Computed values

rhombohedral Mg3Zn4S2Se5 (R3m), neutral zinc-site vacancy (VZn) (site 3 of 4), 42-atom cell, chemical potentials of the pure elements by DFT-PBEsol (remark: doubtful) => ΔE_f 3.62 eV